Simulation summary

Crystal; Space group; System; Functional; Remark; Result
decomposition of CH3CH(CH3)OH* to CH3C(CH3)OH* + H* on the (110) surface of molybdenum precovered with ethylbenzene at 1.7 molecules per square nanometer; -; 1.75 nm² cell, PhEt: ethylbenzene; r2SCAN+rVV10//rev-vdW-DF2; "the same calculation in rev-vdW-DF2 missed its lab check on clean surfaces' barriers; the search may have missed a lower arrangement of the layer; any barrier to entering the layer is left out"; energy of the transition state relative to the gas-phase reactant 0.12 eV
α-cristobalite SiO2(101) with 4.9 single silanols per nm²; -; "reaction O-Si(OH)(OEt)2* + H2O → O-Si(OH)2(OEt)* + EtOH (co-reactant's ligand exchange; following O-H* + Si(OEt)4 → O-Si(OEt)3* + EtOH and then O-Si(OEt)3* + H2O → O-Si(OH)(OEt)2* + EtOH; the grafted Si is bonded to one O of the surface), 1.63 nm² cell"; transition-state theory on HSE06-D3(BJ)//r2SCAN+rVV10 with a ωB97M-V cluster correction; "r2SCAN+rVV10 missed its lab check on barriers; a higher saddle may lie on the way"; "log10 of the rate of crossing the barrier in s⁻¹ (from the gas at 1 Torr, per free site, 100 °C) -7.5; log10 of the rate of crossing the barrier in s⁻¹ (from the gas at 1 Torr, per free site, 200 °C) -5.7; log10 of the rate of crossing the barrier in s⁻¹ (from the gas at 1 Torr, per free site, 300 °C) -4.6; log10 of the rate of crossing the barrier in s⁻¹ (from the gas at 1 Torr, per free site, 400 °C) -3.7; log10 of the rate constant of crossing the barrier in s⁻¹ (from the adsorbed state, 100 °C) -5.6; log10 of the rate constant of crossing the barrier in s⁻¹ (from the adsorbed state, 200 °C) -2.0"
regular Si–Si bond with an extra H near the interface of SiO2 on Si0.75Ge0.25(001) strained to the silicon lattice; -; distance from interface 1 into the Si0.75Ge0.25: 1.5 Å; HSE06; "one site in one model; the passivant doesn't stay bonded at the defect; the defect moves or rebonds away from this site; not checked against measurements"; passivation reaction energy (negative if exothermic) exchanging atoms with H2 molecules (Fermi level at mid-gap of Si0.75Ge0.25) 0.28 eV
polar orthorhombic (Pca21) ZrO2 with Sc on 12.5% of the cation sites and compensating vacancies on 3.12% of the O sites; -; (111) film at 0% biaxial strain, one quasi-random Zr28Sc4O62 cell, uniform polarization reversal with the polar and spacer layers swapping roles; r2SCAN; "the same calculation in r2SCAN+rVV10 missed its lab check; the polar phase is strongly distorted; real films switch at far lower fields"; "intrinsic coercive field from the path's steepest slope (forward) 6.3 MV/cm; intrinsic coercive field from the path's steepest slope (backward) 2.6 MV/cm"
a-Zn2SiO4; -; reaction Zn-O + H2 → Zn-H + H-O of one molecule with one Zn-O bond, site picked for a low product: 2.01 Å bond, attacked Zn coordinated by 5 O, leaving O coordinated by 1 Si and 2 Zn at 95°, 140° to the bond; PBE0-D3(BJ) on r2SCAN+rVV10 geometries; "barely checked against measurements; a learned potential made the glass; other bonds change too; probably about 0.2 eV too low, to judge by coupled cluster on molecules; the search is unsure in glasses with a metal; reducing the cations instead may be far more favourable"; "transition-state energy (relative to the free gas and the empty glass) 0.99 eV; activation barrier (from the molecule's lowest state beside the bond) 1.12 eV"
amorphous In-Ga-Zn oxide (In:Ga:Zn = 3:2:1); -; In atom (bonded to 6 O at 2.11 to 2.39 Å), defect-free, quenched sample 4; r2SCAN; "such values missed their lab check, which had only other elements; a learned potential made the glass"; "quadrupole coupling C_Q of ¹¹⁵In 246 MHz; field-gradient asymmetry η 0.44"
monoclinic HfO2; P21/c; Al_Hf–Nb_Hf pair, charge -1, spin 1/2, about C1 symmetry, nucleus: O with 2 Hf at 2.04 to 2.11 Å and 1 Nb at 2.06 Å, 2.06 Å from the atom with the most spin; PBEsol on HSE06 geometries; -; "isotropic ¹⁷O hyperfine coupling a 1.80 MHz; axial ¹⁷O hyperfine coupling b (A∥ = a + 2b) -2.68 MHz; quadrupole coupling eQVzz/h of ¹⁷O -1.29 MHz; net spin on the atom (in its Voronoi cell) 0.028 electrons"
cubic FLi; Fm-3m; (211) cleavage, cleavage across an interplanar gap of 0.81 Å, exposing Li and F atoms on each side; r2SCAN; on a k-mesh that may miss the band edges; "calculated band gap (at a rigid opening of 0.15 Å) 10.07 eV; calculated band gap (at a rigid opening of 0.3 Å) 9.63 eV; calculated band gap (at a rigid opening of 0.45 Å) 9.09 eV; calculated band gap (at a rigid opening of 0.6 Å) 8.50 eV; calculated band gap (at a rigid opening of 0.68 Å) 8.18 eV; calculated band gap (at a rigid opening of 0.8 Å) 7.70 eV"